a-InGaZnO₄ (low density, 5.53 g/cc), In atom (bonded to 5 O; 3.90 Å from the defect) at interstitial H (charge -1; as H on metal; nearest metals In at 1.9 Å, In at 2.0 Å, Zn at 2.2 Å, Ga at 3.2 Å and Zn at 3.3 Å)
functional: r2SCAN meta-GGA
remark: such values missed their lab check, which had only other elements; a learned potential made the glass; usually not the lowest form at this charge
quadrupole coupling C_Q of ¹¹⁵In: -196 MHz
field-gradient asymmetry η: 0.45

amorphous indium gallium zinc oxide with an atomic ratio of In:Ga:Zn = 1:1:2, In atom (bonded to 5 O; 3.82 Å from the defect) at an O vacancy holding one H (charge +1; as H on metal; the missing O was bonded to 1 In, 1 Ga and 1 Zn; nearest metals Ga at 1.6 Å, In at 2.1 Å, Zn at 2.4 Å, Zn at 3.2 Å and Zn at 3.3 Å)
functional: r2SCAN meta-GGA
remark: such values missed their lab check, which had only other elements; a learned potential made the glass
quadrupole coupling C_Q of ¹¹⁵In: 209 MHz
field-gradient asymmetry η: 0.53

amorphous indium gallium zinc oxide with an atomic ratio of In:Ga:Zn = 2:1:1, In atom (bonded to 6 O; 2.99 Å from the defect) at interstitial H (charge +1; as a hydroxyl; nearest metals In at 2.4 Å, In at 2.5 Å, Ga at 2.6 Å, In at 2.8 Å and In at 3.0 Å)
functional: r2SCAN meta-GGA
remark: such values missed their lab check, which had only other elements; a learned potential made the glass
quadrupole coupling C_Q of ¹¹⁵In: -176 MHz
field-gradient asymmetry η: 0.60

amorphous indium gallium zinc oxide with an atomic ratio of In:Ga:Zn = 3:1:2, In atom (bonded to 6 O; 3.32 Å from the defect) at interstitial H (charge -1; as H on metal; nearest metals In at 1.8 Å, In at 2.1 Å, Zn at 2.6 Å, Ga at 3.1 Å and In at 3.2 Å)
functional: HSE06 on r2SCAN geometries
remark: such values missed their lab check, which had only other elements; a learned potential made the glass; usually not the lowest form at this charge
quadrupole coupling C_Q of ¹¹⁵In: 203 MHz